First-principles data

crystal & symmetry & system & functional & remark & result \\
\hline
ordered AlP$_{0.5}$As$_{0.5}$ & R3m & neutral $\mathrm{P_{As}}$ center, +4.5% biaxial strain in the (0001) plane (cubic {111}), 28-atom supercell, referenced to the pure elements & PBEsol+D3(BJ) & doubtful: it includes the strain energy of another functional's geometry & defect formation energy -0.1 eV \\
CuGaSSe & I212121 & neutral Se vacancy, 32-atom cell & GGA-PBE & - & mean outward shift of the defect site's first shell of neighbours 0.027 Å; largest shift of a host atom 0.569 Å \\
CsSrCl$_{3}$ & Cmcm & - & HSE & - & calculated band gap 6.6 eV \\
antifluorite Mg$_{2}$Sn & - & (111) facet, d$_{slab}$ = 11.8 Å & PET-OMat-S (machine-learned potential) & - & surface energy 0.4 J/m2 \\
ordered Mg$_{0.5}$Zn$_{0.5}$O & C2/m & $\mathrm{Ga_{Zn}}$ center (site 2 of 2), sublattice concentration 1/6 & r²SCAN & - & lattice constant a 15.67 Å; lattice constant b 3.020 Å; lattice constant c 5.222 Å; mean distance from the doped site to its 6 nearest neighbours 2.080 Å; change in volume per atom 2.147 % \\
zinc-blende InAs & F$\bar{4}$3m & neutral $\mathrm{In_{i}}$ center, 32 atoms/cell & GGA-PBE & - & largest shift of a host atom 0.130 Å \\
TaMoSe4 & P-6m2 & neutral Mo-on-Se antisite (next to 3 Ta), 24-atom cell, from the pure elements & rev-vdW-DF2 & - & defect formation energy 3.7 eV \\
InAl$_{2}$P$_{3}$ & P3m1 & - & r²SCAN & - & calculated band gap 1.6 eV \\
MgCd2ZnTeS3 & P1 & - & PET-OMat-S (machine-learned potential) & - & bulk modulus 50 GPa \\
Sn$_{3}$Se$_{2}$Te & Immm & (100) facet, d$_{slab}$ = 6.5 Å & r²SCAN & - & work function 4.3 eV \\
MgRuN$_{2}$ & R3m & - & r²SCAN+rVV10 & - & mean Fermi velocity 1.921 10⁵ m/s \\
TiRuO$_{4}$ & P$\bar{4}$2$_{1}$m & neutral $\mathrm{V_{Ru}}$ center, 24 atoms/cell & r²SCAN & doubtful: the average over energy may be far from the value at the Fermi level itself, and can even change the other way & density of states within about 0.4 eV of the Fermi level 0.474 states/eV per atom \\